DFT results

| compound | space group | system | theory | remark | result | experimental value |
|---|---|---|---|---|---|---|
| tetragonal CaTiO$_{3}$ | No. 140 | - | hybrid DFT (HSE06) | - | a-axis lattice constant 5.357 Å; length of lattice vector c 7.747 Å; ρ 4.062 g/cm³; nearest-neighbor distance averaged over all atoms 2.037 Å; avg. distance from O to its 2 NNs 1.940 Å | a = 5.498, c = 7.783 Å (tetragonal, high-temperature phase, between 1498 and 1634 K); CaTiO3 (perovskite, orthorhombic, Pnma): density 4.01 g/cm³ |
| Ta2Nb2V3C7 | R-3m | Si substituting for C (next to 6 V), 4.76% Si | DFT (r2SCAN) | - | a-axis lattice constant 3.114 Å; length of lattice vector c 52.56 Å; ⟨d⟩ from the doped site to its 6 NNs 2.388 Å; volume change per atom 2.491 % | - |
| Na$_{2}$AcYS$_{4}$ | No. 10 | - | DFT (r2SCAN) | - | a-axis lattice constant 7.077 Å; unit-cell edge length b 4.166 Å; length of lattice vector c 7.247 Å | - |
| RbH$_{3}$O$_{2}$ | No. 9 | substitutional phosphorus on the oxygen site (3-fold site), 1 in 12 | hybrid DFT (HSE06) | - | a-axis lattice constant 4.418 Å; unit-cell edge length b 12.15 Å; length of lattice vector c 6.021 Å; ⟨d$_{NN}$⟩ at the dopant site 1.427 Å; volume change per atom 12.91 % | - |
| InAl4PAs4 | Imm2 | Mg substituting for Al (site 2 of 4), 1 in 20 | DFT (r2SCAN) | - | a-axis lattice constant 4.041 Å; unit-cell edge length b 4.053 Å; length of lattice vector c 28.74 Å; ⟨d⟩ from the doped site to its 4 NNs 2.569 Å; volume change per atom 0.607 % | - |
| CaRh$_{2}$GaSi | No. 107 | substitutional tin on the gallium site, 1 in 5 | DFT (r2SCAN) | - | a-axis lattice constant 4.161 Å; length of lattice vector c 10.22 Å; ⟨d⟩ from the doped site to its 5 NNs 2.609 Å; volume change per atom 1.871 % | - |
| Rb$_{2}$MnI$_{6}$ | No. 225 | - | DFT (r2SCAN) | - | a-axis lattice constant 11.35 Å; ρ 4.490 g/cm³; nearest-neighbor distance averaged over all atoms 3.007 Å; avg. distance from Rb to its 12 NNs 4.013 Å | - |
| Ta5GaB2 | Fmmm | C substituting for B, 1 in 8 | DFT (r2SCAN) | - | a-axis lattice constant 8.861 Å; unit-cell edge length b 8.831 Å; length of lattice vector c 11.61 Å; ⟨d$_{NN}$⟩ at the dopant site 2.330 Å; volume change per atom -0.500 % | - |
| FrMnCl$_{3}$ | No. 194 | - | DFT (r2SCAN) | - | a-axis lattice constant 7.419 Å; length of lattice vector c 6.243 Å | - |
| YPt$_{3}$As | No. 107 | substitutional nickel on the platinum site (8-fold site), 1 in 15 | DFT (r2SCAN) | - | a-axis lattice constant 4.013 Å; length of lattice vector c 11.21 Å; ⟨d⟩ from the doped site to its 8 NNs 2.659 Å; volume change per atom -1.118 % | - |
| chalcopyrite AgInS2 | I-42d | Mo substituting for In, 1 in 8 | DFT (r2SCAN) | - | a-axis lattice constant 5.861 Å; length of lattice vector c 11.33 Å; ⟨d⟩ from the doped site to its 4 NNs 2.317 Å; volume change per atom -1.085 % | - |
| SrCa$_{2}$Zn$_{2}$ | No. 139 | substitutional nickel on the zinc site, 25% Ni | DFT (r2SCAN) | - | a-axis lattice constant 4.892 Å; length of lattice vector c 12.66 Å; ⟨d$_{NN}$⟩ at the dopant site 2.402 Å; volume change per atom -4.361 % | - |
| Ga$_{3}$PAsSb | No. 115 | - | DFT (r2SCAN) | - | a-axis lattice constant 4.069 Å; length of lattice vector c 17.24 Å | - |
| ZrGeO4 | C2/c | Hf substituting for Zr, 1 in 4 | DFT (r2SCAN) | - | a-axis lattice constant 6.886 Å; unit-cell edge length b 10.56 Å; length of lattice vector c 4.870 Å; ⟨d⟩ from the doped site to its 8 NNs 2.189 Å; volume change per atom -0.595 % | - |
| Fe$_{2}$Ir$_{5}$Rh$_{5}$ | No. 2 | - | DFT (PBEsol) | not the ground state | a-axis lattice constant 4.612 Å; unit-cell edge length b 4.614 Å; length of lattice vector c 8.838 Å | - |
| Na$_{2}$LiRhH$_{6}$ | No. 225 | - | DFT (r2SCAN) | - | a-axis lattice constant 7.187 Å | - |